[DD-RSH-CAM with spin-orbit coupling] monoclinic ordered InSe0.5S0.5 in Cc, no. 9: calculated bandgap difference (lowest direct − fundamental, DD-RSH-CAM) = 0.14 eV
[DD-RSH-CAM with spin-orbit coupling] Ba7Cd2Zn4Hf4O21 in I-4m2: calculated bandgap difference (lowest direct − fundamental, DD-RSH-CAM) = 0.09 eV
[DD-RSH-CAM with spin-orbit coupling] MnRhZr2Te2 in P-4m2: calculated bandgap difference (lowest direct − fundamental, DD-RSH-CAM) = 0.69 eV
[DD-RSH-CAM with spin-orbit coupling] Sr2AuScO4 in I4/mcm: calculated bandgap difference (lowest direct − fundamental, DD-RSH-CAM) = 0.06 eV